Simulation summary

[EAM (force field)] Au4Cu3 in I4/mmm, #139 (remark: doubtful: it relaxed to a cell whose proportions differ from the given one's by over 8%): atomic volume = 14 Å3/atom
[PBEsol] MoIrAl in Imma: atomic volume = 15 Å3/atom
[PET-OMat-S (machine-learned potential)] FeTeS in P2/m, #10: atomic volume = 18 Å3/atom
[PET-OMAD-S+D3(BJ) (machine-learned potential)] RbLi2Br2Cl in Imm2, #44: atomic volume = 24 Å3/atom